{"formula": "TlScSe2O8", "sg": "#164", "xc": "HSE06", "calculated band gap [eV]": 5.77}
{"formula": "VHf3S8", "sg": "#166", "xc": "rev-vdW-DF2", "formation energy per atom [eV per atom]": -1.49}
{"formula": "ordered Ta0.5Nb2.5W2Co", "sg": "#107", "xc": "PBEsol", "volume [Å3/atom]": 15.7}
{"formula": "PtSTe", "sg": "#216", "xc": "r²SCAN0", "calculated band gap [eV]": 1.87}
{"formula": "FeK2Se2O6", "sg": "#166", "xc": "PBEsol", "formation energy per atom [eV per atom]": -1.24}
{"formula": "La3Te4", "sg": "#220", "xc": "HSE12", "near-Fermi-level density of states (DOS, window half-width ≈ 0.4 eV) [states/eV per atom]": 0.598}
{"formula": "ordered Hf0.5Ti0.5In2Al3", "sg": "#121", "xc": "r2SCAN", "near-Fermi-level density of states (DOS, window half-width ≈ 0.4 eV) [states/eV per atom]": 0.459}
{"formula": "CdAt2", "sg": "R-3m", "xc": "rVV10", "calculated band gap [eV]": 0.95}
{"formula": "Rh5Al3", "sg": "Cmmm", "case": "-0.5% biaxial strain in the (001) plane", "xc": "MACE-MPA-0 (machine-learned potential)", "volume [Å3/atom]": 13.8}
{"formula": "Ba2TaPbO6", "sg": "P4/mmm", "xc": "MACE-MPA-0 (machine-learned potential)", "polycrystalline shear modulus in the Voigt-Reuss-Hill approximation [GPa]": 55.68, "E_VRH [GPa]": 143.6, "elastic tensor component C11 [GPa]": 227.9, "elastic tensor component C12 [GPa]": 64.61, "elastic tensor component C13 [GPa]": 63.34, "elastic tensor component C33 [GPa]": 187.8}
{"formula": "B2 AlPd", "sg": "#221", "case": "-0.8% biaxial strain in the (001) plane", "xc": "PBEsol", "remark": "doubtful: the k-mesh, or the interpolation on it, may be too coarse", "total energy per atom referenced to zero strain [meV per atom]": 0.113, "mean in-plane stress σ_∥ (positive = tensile) [GPa]": -0.639}
{"formula": "Sc6MoO12", "sg": "R-3", "xc": "HSE06", "cell parameter a [Å]": 9.216, "lattice constant c [Å]": 8.715, "D_calc [g/cc]": 4.333, "average nearest-neighbour interatomic distance [Å]": 1.985}
{"formula": "SnSc2MgO6", "sg": "#187", "xc": "r2SCAN", "volume [Å3/atom]": 12.0}
{"formula": "GaFeLa2C", "sg": "#123", "xc": "PET-OMat-S (machine-learned potential)", "lowest ω_opt(Γ) (< 0 if imaginary) [cm^-1]": 53.96}
{"formula": "TlFeO3", "sg": "#148", "case": "+1.5% shear strain between [1-100] and [11-20]", "xc": "LDA", "net magnetization [μB/atom]": 0.00}
{"formula": "La2OS2", "sg": "#129", "xc": "HSE06+D3(BJ)", "remark": "without LO-TO splitting", "highest-frequency Γ mode without LO–TO splitting [cm^-1]": 523}
{"formula": "RuHf11", "sg": "#71", "case": "-3.6% biaxial strain in the (010) plane", "xc": "PBEsol", "near-Fermi-level density of states (DOS, window half-width ≈ 0.4 eV) [states/eV per atom]": 1.074, "total energy per atom referenced to zero strain [meV per atom]": 16.35, "mean in-plane stress σ_∥ (positive = tensile) [GPa]": -3.376}
{"formula": "Ti3C2Si", "sg": "P63/mmc", "xc": "vdW-DF-cx", "near-Fermi-level density of states (DOS, window half-width ≈ 0.4 eV) [states/eV per atom]": 0.313}
{"formula": "Ni3Co3Fe", "sg": "#8", "xc": "PBEsol", "net magnetization [μB/atom]": 1.34}
{"formula": "ordered Al2Te1.5Se1.5", "sg": "#8", "xc": "vdW-DF-C09", "calculated minimum vertical band gap [eV]": 2.220}
{"formula": "Pb7Bi2", "sg": "P-31m", "xc": "r²SCAN+SOC", "volume [Å3/atom]": 31.6}
{"formula": "AuHfSi2", "sg": "#129", "xc": "HSE06", "remark": "without LO-TO splitting", "highest-frequency Γ mode without LO–TO splitting [cm^-1]": 302}
{"formula": "ordered Cs1.5Na1.5Sb", "sg": "#156", "xc": "PBEsol", "formation energy per atom [eV per atom]": -0.39}
{"formula": "Au3La3AsP2H3", "sg": "#146", "xc": "WC", "m_h* (harmonic average over directions) [mₑ]": 0.279}